Calculated properties

[SG4] AlCuTi in I4mm, No. 107, neutral Ti vacancy, periodic cell with 27 atoms: mean density of states in a window of roughly ±0.4 eV centred on EF = 0.735 states/eV per atom
[SG4] (11-20)-oriented C2N2TaZr3 surface in R-3m, No. 166, 8.0 Å thick: vacuum work function = 2.88 eV
[DFT (PBEsol)] (100)-oriented InSbSe3 surface in Pnma, No. 62, 5.0 Å thick: IP = 5.29 eV
[DFT (PBEsol)] Bi in P63/mmc, No. 194, neutral vacancy, 32-atom cell, μi = μi(pure element): defect formation energy = 1.33 eV; vs observed: Bi (rhombohedral, R-3m): vacancy formation energy = 0.35 eV
[DFT-LDA] (100)-oriented Bi2HgSn2 surface in P-1, No. 2, 17.6 Å thick (remark: doubtful: it includes the strain energy of another functional's geometry): surface energy σ = 0.58 J m-2
[DFT (PBEsol)] Cu8HgMgP4 in C2/m, No. 12: V/N = 14.3 Å³ per atom
[DFT (PBEsol)] Co2Ni7Sc3 in C2/m, No. 12, neutral antisite Co on the Ni sublattice (6-fold site), periodic cell with 36 atoms: average outward breathing displacement of the defect's nearest neighbours = -0.004 Å, maximum host-atom displacement = 0.034 Å
[hybrid DFT (HSE06)] Hg3Zn4Te7 in P1, Al substituting for Hg (site 1 of 3), 1 in 6: calculated ε(lowest unoccupied) − ε(highest occupied) = 0.000 eV
[hybrid DFT (HSE06)] Au2GaSr5 in Fmmm, No. 69, Hg substitutional on Ga, site fraction 1/4: mean density of states in a window of roughly ±0.4 eV centred on EF = 0.607 states/eV per atom
[DFT (PBEsol)] (111)-oriented V surface in Fd-3m, No. 227, 9.9 Å thick: mean density of states in a window of roughly ±0.2 eV centred on EF = 1.000 states/eV per atom
[HISS] (100)-oriented CaMnOS surface in Cmc21, No. 36, 5.6 Å thick (remark: not the ground state): calculated energy band gap = 2.83 eV
[hybrid DFT (HSE06)] Cd8O2Se5S in P1: average distance from Se to its 4 nearest neighbors = 2.661 Å